Calculations on the PbLi3 (110) surface (Fm-3m) with r²SCAN yield a surface formation energy of 0.64 J/m^2.
Calculations on TiCu3RbSe4 (P-43m) with r2SCAN+rVV10 yield a formation energy of -0.67 eV per atom.
With r²SCAN, we obtain for the Ta16TlLi15O48 (10-1) surface (P-1) a surface formation energy of 0.73 J/m^2.
With r2SCAN+rVV10, we obtain for CrIn7As8S32 (C2) (remark: the magnetic order is undecided) a site magnetic moment (max.) of 2.59 Bohr magnetons, a magnetisation μ0M of 0.03 T and an energy of the lowest non-ferromagnetic order relative to the ferromagnetic state of 0.0 meV per magnetic atom.
With r²SCAN, we obtain for IrSb2 (P2_1/c) a formation energy of -0.43 eV per atom.
With RPBE, we obtain for the Ti2ZrO (021) surface (Cmmm) a RPBE adsorption energy of H of -1.045 eV.
Calculations on magnesium germanium arsenide (MgGeAs2) (I-42d) with HSE06 yield a net magnetic moment μ of 0.00 μ_B/atom.
With r²SCAN, we obtain for the (10-10) surface of BiGaTeO6 (P-31c) a r2SCAN energy change on adsorption of H2 without dissociation of -0.09 eV.
With r2SCAN, averaged at 300 K, over all directions, we obtain for ZnCa4O5 (I4) an average effective mass of holes of 2.76 mₑ.
Calculations on CsAsTe2 (P2_1/c) with r2SCAN+rVV10 yield a ρ of 5.03 g/cm3, a decomposition energy ΔEd (compound minus competing phases) of 32 meV per atom and an E_coh of 2.77 eV per atom.
Calculations on In2Cu2TeS3 (C2) with HSE06 yield a calculated band-gap energy of 1.04 eV.
With r2SCAN+rVV10, we obtain for the Nb4Tl4O13 (011) surface (Pmma) a surface formation energy of 1.51 J/m^2.
Calculations on the (10-17) surface of Na2BrCl (R-3m) with r2SCAN+rVV10 yield a surface formation energy of 0.37 J/m^2.
With r2SCAN+rVV10, we obtain for Mn3Pb2O8 (R-3m) a G of 39 GPa and a Young's modulus (Y) of 96 GPa.
Calculations on Ni6InAs (P4/mmm) with r²SCAN yield an average volume per atom of 11.8 Å3/atom.
Calculations on InCd2CuSe4 (I-42m) with r²SCAN yield a ρ of 5.60 g/cm3, a decomposition energy ΔEd (compound minus competing phases) of 9 meV per atom and an E_coh of 2.97 eV per atom.
With r2SCAN+rVV10, we obtain for BiLaO4 (P2_1/c) a K0 of 70 GPa.
With r²SCAN, we obtain for Y4Te2Se (R-3m) a degree of elongation of the equilibrium particle shape of 1.2, a particle flatness (Wulff model) of 1, a percentage area of the main crystallographic form in the equilibrium habit of 100 %, an area-weighted mean surface energy from the Wulff construction of 0.461 J/m^2, a formation energy E_f of 5 nm NPs of -1.302 eV per atom and a sphericity of the Wulff shape of 0.80.
With r2SCANh, we obtain for HoNiBi (F-43m) (remark: 4f levels left out) a calculated minimum direct band gap of 1.32 eV and a calculated energy gap including spin-orbit interaction of 0.50 eV.
Calculations on Co12Na2P7 (P-6) with r²SCAN yield a site magnetic moment (max.) of 1.24 Bohr magnetons, a magnetisation μ0M of 0.26 T, an absolute DOS spin polarization at EF of 35 % and an energy of the lowest non-ferromagnetic order relative to the ferromagnetic state of 10 meV per magnetic atom.
Calculations on the PtZr (010) surface (Cmcm) with r²SCAN yield a work function φ of 3.79 eV.
With r²SCAN, we obtain for the (100) surface of D03 Fe3Ga (Fm-3m) a surface formation energy of 2.07 J/m^2.
Calculations on CaBa4LiSi8B4O28 (Fmm2) with PBEsol yield a G of 38 GPa and a Young's modulus (Y) of 97 GPa.
Calculations on Zn7Be8IrS16 (P1) with r2SCANh yield a calculated band-gap energy of 1.61 eV.